[r2SCAN meta-GGA] baddeleyite (zirconia), Zr-site Mg, defect charge 0, C1 point symmetry: average Mg–O bond length over 4 bonds to the defect Mg = 2.073 Å, d(O–O) at the defect = 1.488 Å, net spin magnetic moment = 0 Bohr magnetons